Computed values

| Crystal | Symmetry | System | expt. | Method | Remark | Result |
|---|---|---|---|---|---|---|
| HfGa | P-6m2 | on the lattice of HfZr | - | GGA-PBEsol | - | calculated bandgap 0.00 eV |
| HgCdSSe | P3m1 | - | - | MACE-MPA-0 (machine-learned potential) | - | C44 11.59 GPa; VRH Poisson's ratio 0.357; speed of sound (longitudinal, polycrystalline) 3.169 km s⁻¹; isotropic aggregate V_S 1.496 km s⁻¹; θ_D from the mean sound velocity 163.8 K |
| fcc Pt | - | - | C11 346 GPa (single crystal) | GGA-PBE | doubtful | C11 312.9 GPa |
| C54 TiSi2 | - | (001) plane strained biaxially by +2.25%, remaining dimensions unchanged | - | WC | - | density of states within about 0.2 eV of the Fermi energy 0.370 states/eV per atom; strain energy per atom 14.72 meV atom⁻¹; average in-plane stress (σ_xx + σ_yy)/2 (tensile > 0) 6.989 GPa |
| Ba3ZrPb2O9 | P-3m1 | - | - | MACE-MPA-0 (machine-learned potential) | - | shear modulus (VRH average) 62.67 GPa; Hill-averaged Young's modulus 159.6 GPa; C11 198.7 GPa; C12 74.85 GPa; C13 79.53 GPa; C33 192.6 GPa |
| monoclinic InSe | - | - | InSe (γ (3R), R3m): highest zone-centre phonon 225 cm⁻¹ (single crystal, A1 nonpolar mode, Raman scattering) | PET-OMat-S+D3(BJ) (machine-learned potential) | without LO-TO splitting | maximum zone-center phonon frequency (no LO-TO splitting) 209 1/cm |
| MnCo7 | Pmm2 | - | - | GGA-PBE | doubtful | calculated density 9.011 g cm⁻³; average distance from each atom to its closest neighbor 2.456 Å; lattice parameter along the a axis 2.489 Å; lattice parameter b 3.996 Å; lattice parameter c 8.663 Å; average of the 12 shortest interatomic distances from the Mn site 2.482 Å |
| Al3As2P | Cmc21 | - | - | GGA-PBEsol | - | bulk modulus B 77 GPa |
| PtCoRu2Si8 | P2/m | - | - | PET-OMat-S (machine-learned potential) | - | formation enthalpy -0.38 eV atom⁻¹ |
| AlVS3 | R32 | - | - | LAK | - | density of states within about 0.2 eV of the Fermi energy 0.276 states/eV per atom; spin polarization around the Fermi energy 100 %; largest atomic spin magnetic moment 1.884 μ_B |
| TiN | Fm-3m | lattice fixed to that of VN | - | r2SCAN+rVV10 | - | density of states within about 0.2 eV of the Fermi energy 0.358 states/eV per atom; average v_F 8.066 10⁵ m/s |
| CuAgNi4Sb2 | Pm | - | - | GGA-PBEsol | - | density of states within about 0.2 eV of the Fermi energy 0.600 states/eV per atom |
| Pb2SSe | R-3m | - | - | GGA-PBE | doubtful: it includes the strain energy of another functional's geometry | formation enthalpy -0.55 eV atom⁻¹ |
| NbRb3O8 | I-42m | (100) plane strained biaxially by -1.5%, remaining dimensions unchanged | - | revTPSS | doubtful | hole effective mass (harmonic mean over directions) 4.163 m₀ |
| rock-salt RbH | - | (001) plane strained biaxially by +1.5% | - | GGA-PBEsol | - | CBM effective mass 0.46 m₀ |
| Sn2TiS3Se3 | - | two-dimensional crystal, uniaxial Δa/a_0 = -1%, with a the shortest lattice vector | - | r²SCAN | - | average distance from each atom to its closest neighbor 2.524 Å; out-of-plane distance between the outermost atoms 2.961 Å; smallest first-neighbour distance of sulfur 2.387 Å; distance from S to its farthest first-shell neighbor 2.630 Å; transverse in-plane strain ε_trans 0.327 % |
| V2O2Se | I41md | - | - | GGA-PBEsol | - | magnetic moment per atom 0.48 μB per atom |
| rhombohedral TiBaO3 | - | (0001) plane strained biaxially by -1.6% | - | optB86b-vdW+U | doubtful | strain energy per atom 8.785 meV atom⁻¹; average in-plane stress (σ_xx + σ_yy)/2 (tensile > 0) -6.527 GPa |
| La2YLuO6 | P3m1 | -1% biaxial strain in the (0001) plane | - | B3LYP | - | calculated smallest valence-to-conduction band gap at the same k-point 5.556 eV |
| Zn2MnTe3 | Imm2 | - | - | LDA | not the ground state; doubtful: it includes the strain energy of another functional's geometry | formation enthalpy -0.09 eV atom⁻¹ |
| GeSSe | - | two-dimensional crystal | - | PW91 | - | density of states within about 0.2 eV of the Fermi energy 0.127 states/eV per atom |
| Zn2Au3 | R-3m | - | - | PET-MAD-S 1.6 (machine-learned potential) | - | C44 17.70 GPa; VRH Poisson's ratio 0.426; speed of sound (longitudinal, polycrystalline) 2.947 km s⁻¹; isotropic aggregate V_S 1.057 km s⁻¹; θ_D from the mean sound velocity 140.5 K |
| HfSiO4 | I41md | - | - | r²SCAN | - | hole effective mass (harmonic mean over directions) 1.793 m₀ |
| ZrSiTe | P4/nmm | (100) plane strained biaxially by -0.5% | - | PBE+D3(BJ) | without LO-TO splitting | maximum zone-center phonon frequency (no LO-TO splitting) 343 1/cm |
| Ni3PtGe4 | Pm | - | - | r2SCAN+rVV10 | - | density of states within about 0.2 eV of the Fermi energy 0.304 states/eV per atom |
| Sn2SiGeO8 | Immm | - | - | GGA-PBE | - | hole effective mass (harmonic mean over directions) 1.421 m₀; shear modulus (VRH average) 108.0 GPa; Hill-averaged Young's modulus 275.4 GPa; VRH Poisson's ratio 0.274; speed of sound (longitudinal, polycrystalline) 7.583 km s⁻¹ |
| GeSi3 | Fmm2 | (100) plane strained biaxially by -2% | - | Tersoff (force field) | - | volume per atom 21.3 Å³ per atom |
| Pb6OTe5 | C2/m | (001) plane strained biaxially by +1.2% | - | GGA-PBE | - | lattice parameter along the a axis 23.79 Å; lattice parameter b 4.609 Å; lattice parameter c 7.771 Å; calculated density 7.788 g cm⁻³; average distance from each atom to its closest neighbor 2.928 Å; smallest first-neighbour distance of oxygen 2.257 Å |
| Hg2SSe | R3m | - | - | Stillinger-Weber (force field) | - | volume per atom 26.6 Å³ per atom |
| Nb2LiKO6 | R3 | - | - | GGA-PBE | doubtful: the cell is unstable against strain in DFT | C11 147.9 GPa; C12 40.02 GPa; C13 26.43 GPa; C33 163.2 GPa; C44 -47.09 GPa |
| SnCa6GeO2 | P4/mmm | (001) plane strained biaxially by +1.2% | - | LDA | - | volume per atom 21.0 Å³ per atom |
| cinnabar-type HgTe | - | under 1 GPa | - | MACE-MPA-0 (machine-learned potential) | - | frequency of the lowest Γ-point optical mode (negative values denote imaginary frequencies) 25.14 1/cm |